Calculations on monoclinic ordered Sc0.75In0.25N (C2/m) (C2/m order with 46% unlike pairs) with r2SCAN meta-GGA yield a formation energy from the elements of -1.62 eV per atom.